According to r²SCAN+U, Fe3TlF9 (space group Amm2) has a ⟨q_Bader⟩(Tl) of 0.90 e, a ⟨q_Bader⟩(Fe) of 1.99 e and a ⟨q_Bader⟩(F) of -0.76 e.

According to r2SCAN meta-GGA, Rb2NaRhF6 (space group Fm-3m) has a ⟨q_Bader⟩(Rb) of 0.91 e, a ⟨q_Bader⟩(Na) of 0.91 e, a ⟨q_Bader⟩(Rh) of 1.65 e and a ⟨q_Bader⟩(F) of -0.73 e.